When a complex of a F interstitial and a substitutional B dopant (F_i–B_Ge) in diamond-cubic Ge (at the measured lattice, charge 0, atom: Ge with 1 F at 1.97 Å and 3 Ge at 2.42 to 2.43 Å, 2.0 Å from the defect) is calculated with HSE06 ΔSCF on r2SCAN geometries (remark: such values missed their lab check; one k-point can split like atoms by about 0.3 eV), the core-level Ge 2p binding-energy shift (relative to the perfect crystal) is 0.92 eV.